Simulation summary

LDA run on AgCuCoSn in F-43m finished: net magnetization = 0.00 μ_B/atom
r²SCAN run on Na2Mn2PAs in P4mm, spins alternating (110) planes finished: net magnetization = 0.00 μ_B/atom
r²SCAN run on VS2, sheet finished: net magnetization = 0.33 μ_B/atom
LDA run on SrCo2 in Fd-3m finished: net magnetization = 0.73 μ_B/atom
r²SCAN run on Ni3Nb2O8 in C2/c finished: net magnetization = 0.00 μ_B/atom
PBEsol run on CuIn2Al3O8 in Cm finished: net magnetization = 0.01 μ_B/atom
PBEsol run on SrFe2P4O14 in P-1, ε_biax = +3% in the (001) plane (remark: not the ground state) finished: net magnetization = 0.48 μ_B/atom
HSE03 run on Cr2Br5 in C2/c finished: net magnetization = 1.00 μ_B/atom
PBE+U run on BaVO2S in Pmm2, ferromagnetic order finished: net magnetization = 0.20 μ_B/atom
PBEsol run on CoSb2Se4, two-dimensional structure finished: net magnetization = 0.15 μ_B/atom
PBE run on Ba2Mn2Sb3Bi in Immm, ε_biax = -3% in the (001) plane finished: net magnetization = 0.00 μ_B/atom
PBE run on Ni2H in R-3m, spins ferromagnetic finished: net magnetization = 0.14 μ_B/atom
SCAN run on KCuMnS2 in I-4m2 finished: net magnetization = 1.00 μ_B/atom
PBE run on CoGa in Pm-3m, cell parameters taken from CoFe finished: net magnetization = 0.00 μ_B/atom
rSCAN run on LaPrCF in R3m finished: net magnetization = 0.52 μ_B/atom
LDA run on VSSe in P3m1 (remark: doubtful) finished: net magnetization = 0.00 μ_B/atom